crystal; space group; method; result
W2ReRh3; P21/m; r²SCAN; "shear modulus 176 GPa; elastic modulus (E) 447 GPa"
double perovskite Sr₂ScNbO₆; P2₁/c, No. 14; HSE; mean atomic volume 13.0 Å³ per atom